Simulation summary

Formula & Symmetry & Method & Result \\
\hline
CoRu$_2$Ga$_3$ & P4/mmm & DFT-r2SCAN & shear modulus 99.3 GPa; Young's modulus 256 GPa; Poisson ratio 0.29; density 10.1 g/cm³; hydrostatic bulk modulus 200 GPa; universal anisotropy index 0.22 \\
HfTiAu$_4$ & P4/mmm & DFT-r2SCAN & mean Bader charge (Hf) 1.88 e; mean Bader charge (Ti) 1.54 e; mean Bader charge (Au) -0.86 e \\
BaFe$_2$Nb$_4$O$_{14}$ & P$\bar{1}$ & r2SCAN+U & shear modulus 23.5 GPa; Young's modulus 59.8 GPa; Poisson ratio 0.27; density 3.95 g/cm³; hydrostatic bulk modulus 34.7 GPa; universal anisotropy index 1.9 \\
double perovskite Sr$_2$CaIrO$_6$ & - & DFT-r2SCAN & distance to the next valence band of its spin 0.13 eV \\
C8H8Cl4N4Pt & Cmce & r2SCAN+rVV10 & nearest neighbours (C–H) 1.08 Å; nearest neighbours (C–N) 1.33 Å; nearest neighbours (Pt–N) 2.04 Å; nearest neighbours (Pt–Cl) 2.33 Å \\
Be$_2$TeSe & P$\bar{4}$m2 & r2SCAN with spin–orbit coupling & valence split off energy 0.73 eV; valence spin splitting 0.00 meV; conduction spin splitting 0.00 meV \\
RaSr$_2$Te$_3$ & P$\bar{3}$m1 & r2SCAN+rVV10 & energy above hull 15 meV/atom; cohesive energy 4.19 eV/atom; density 5.40 g/cm³; formation energy with spin-orbit coupling -2.003 eV/atom \\
HfNb$_2$Ga$_4$ & I4/mmm & DFT-r2SCAN & formation energy -0.4 eV/atom \\